{"formula": "SrPdAuSn2(100) slab", "sg": "P4/nmm, tetragonal", "case": "film thickness 9.3 Å", "xc": "PBEsol", "work function [eV]": 3.99}
{"formula": "LaPdCd(10-10) slab", "sg": "P-62m, hexagonal", "case": "film thickness 13.2 Å", "xc": "vdW-DF-cx", "work function [eV]": 2.39}
{"formula": "SrCaGa2", "sg": "Amm2", "case": "(010) surface, 8.2 Å film", "xc": "vdW-DF3-opt1", "work function [eV]": 2.94}
{"formula": "NbMoN(100) slab", "sg": "P4/nmm, tetragonal", "case": "film thickness 6.1 Å", "xc": "HISS", "work function [eV]": 3.57}
{"formula": "ZrNi3Zn2(10-10) slab", "sg": "P-3m1, trigonal", "case": "film thickness 10.8 Å", "xc": "r2SCAN", "work function [eV]": 4.09}
{"formula": "IrNi4", "case": "film with its surfaces parallel to the (100) planes, approximately 8 Å thick, {310} in cubic notation, with platinum replacing the outermost nickel", "xc": "r2SCAN", "remark": "doubtful", "work function [eV]": 5.06}
{"formula": "La4Sc", "sg": "I4/mmm", "case": "(101) surface, 7.2 Å film", "xc": "PBEsol", "work function [eV]": 2.92}
{"formula": "NbW4Mo(010) slab", "sg": "Amm2, orthorhombic", "case": "film thickness 7.9 Å", "xc": "HSE06", "work function [eV]": 3.97}